First-principles data

At the PBEsol level, LaPrNi4In2 (space group C2/m, no. 12) shows a mean distance from Pr to its 13 nearest neighbours of 3.102 Å and a mean distance from La to its 13 nearest neighbours of 3.123 Å.